{"formula": "RhC2O5", "sg": "P21/c", "xc": "r2SCAN+rVV10", "density [g/cm^3]": 3.61, "E_hull (compound itself excluded from the hull) [meV per atom]": 88, "cohesive energy (E_coh) [eV atom⁻¹]": 5.58}
{"formula": "CoNi3", "sg": "P63/mmc", "xc": "DFT-PBEsol", "density [g/cm^3]": 9.37, "N(E_F) [per eV per atom]": 1.67}
{"formula": "RbNaCoMnSe3", "sg": "C2/m", "xc": "DFT (r2SCAN)", "density [g/cm^3]": 3.65, "E_hull (compound itself excluded from the hull) [meV per atom]": 62, "cohesive energy (E_coh) [eV atom⁻¹]": 3.42}
{"formula": "Ca₃YAlSb₄", "sg": "Pnma", "case": "spin-restricted", "xc": "DFT (r2SCAN)", "density [g/cm^3]": 4.40, "cohesive energy (E_coh) [eV atom⁻¹]": 3.74}
{"formula": "CrZn₃P₄", "sg": "P2₁/c", "xc": "r2SCAN+rVV10", "density [g/cm^3]": 4.66, "E_hull (compound itself excluded from the hull) [meV per atom]": 146, "cohesive energy (E_coh) [eV atom⁻¹]": 3.08, "N(E_F) [per eV per atom]": 0.20}
{"formula": "Y₂WN₄", "sg": "Pnma", "xc": "DFT (r2SCAN)", "density [g/cm^3]": 7.08, "cohesive energy (E_coh) [eV atom⁻¹]": 6.49}
{"formula": "Zn₃SnO₅", "sg": "Pbcm", "xc": "r2SCAN+rVV10", "density [g/cm^3]": 6.12, "E_hull (compound itself excluded from the hull) [meV per atom]": 144, "cohesive energy (E_coh) [eV atom⁻¹]": 4.15}
{"formula": "HgC₄F₆", "sg": "P-1", "xc": "rev-vdW-DF2", "density [g/cm^3]": 3.74, "E_hull (compound itself excluded from the hull) [meV per atom]": 485}
{"formula": "Ni₂CrSe₃", "sg": "Pmmn", "xc": "r2SCAN+rVV10", "density [g/cm^3]": 5.84, "E_hull (compound itself excluded from the hull) [meV per atom]": 117, "cohesive energy (E_coh) [eV atom⁻¹]": 4.01, "N(E_F) [per eV per atom]": 0.37}
{"formula": "Ca₃Sb", "sg": "Pnma", "xc": "DFT (r2SCAN)", "density [g/cm^3]": 2.86, "E_hull (compound itself excluded from the hull) [meV per atom]": 85, "cohesive energy (E_coh) [eV atom⁻¹]": 2.91, "N(E_F) [per eV per atom]": 0.38}
{"formula": "SrCa₂Fe₂O₅Cl₂", "sg": "I4/mmm", "xc": "DFT (r2SCAN)", "density [g/cm^3]": 4.10, "E_hull (compound itself excluded from the hull) [meV per atom]": -2, "cohesive energy (E_coh) [eV atom⁻¹]": 5.21}
{"formula": "MgAg₄Bi₂", "sg": "R-3m", "xc": "r2SCAN+rVV10", "density [g/cm^3]": 9.65, "E_hull (compound itself excluded from the hull) [meV per atom]": 106, "cohesive energy (E_coh) [eV atom⁻¹]": 2.77, "N(E_F) [per eV per atom]": 0.23}